PBEsol run on hexagonal Ni-Ir compound Ni5Ir [P-62m, No. 189] finished: electrical resistivity at 300 K = 18.0 uOhm cm
r2SCAN run on CaSb2S4 [C2] finished: powder SHG coefficient = 7.58 pm/V, maximum second-order NLO coefficient d for co-polarized fundamental and SH waves = 11.0 pm/V, Miller's delta = 0.032 pm/V
r2SCAN run on cubic Hf6Al2N (hafnium aluminum nitride) [Fm-3m, No. 225] finished: intraband plasma frequency Ωp = 2.3 eV, root-mean-square Fermi velocity = 0.20 ×10⁶ m/s, electronic density of states N(EF) for both spin directions = 0.97 per eV per atom, λep = 1.00, transport electron-phonon coupling constant = 0.99, energy below which phonons contribute 50% of the transport coupling constant λtr = 12 meV
r2SCAN run on cubic CsXeF7 [P2_13, No. 198] (remark: without LO-TO splitting) finished: maximum zone-center phonon frequency (no LO-TO splitting) = 547 cm⁻¹
r2SCAN+rVV10 run on cubic Sc3SbTe3 [I4_132, No. 214] finished: DOS at EF with SOC = 0.08 per eV per atom
r2SCAN+rVV10 run on hexagonal TlCu(CO3)(OH) [P6_3/m, No. 176] finished: maximum phonon frequency = 3767 cm⁻¹, average phonon frequency = 602 cm⁻¹, Debye temperature from the mean phonon frequency = 1154 K, largest gap in the phonon spectrum = 2263 cm⁻¹, E_ZPE = 111.9 meV/atom, heat capacity per unit mass at constant volume and 298 K = 0.377 J/g·K
r2SCAN + spin-orbit coupling run on monoclinic Ga3AsSe3 [Cm, No. 8], electron carriers (remark: The undoped crystal's own electrons and holes change the coefficient by 10 μV/K or more up to 10¹⁸ per cm³ at 900 K, and the second set's often at heavier doping and lower temperature too. Those values hang on the gap, and on giving electrons and holes the same relaxation time. r2SCAN usually makes a gap too narrow. HSE06 gives these bands a gap of 1.31 eV) finished: thermoelectric power at 900 K and a carrier density of 1e+18 cm⁻³ = -408 μV K⁻¹, thermoelectric power at 900 K and a carrier density of 1e+19 cm⁻³ = -258 μV K⁻¹, thermoelectric power at 900 K and a carrier density of 1e+20 cm⁻³ = -155 μV K⁻¹
r2SCAN run on orthorhombic KGd2CuS4 (potassium gadolinium copper sulfide) [Cmcm, No. 63] finished: heat capacity per unit mass at constant volume and 298 K = 0.342 J/g·K